Task: estimate the TASK result for defect complex of an oxygen vacancy and an added sulfur atom near the a-SiO2/a-InGaZnO4 heterointerface (model 2) (0.5 Å into the amorphous InGaZnO4 from interface 1) (remark: one site in one model; one charge is only metastable; the glass itself may hold the carrier; includes a wider rearrangement of the stack; an unsure charge correction; the same calculation in HSE06 missed its lab check).
Answer: transition level above valence band of amorphous InGaZnO4 (+3/+2) -0.08 eV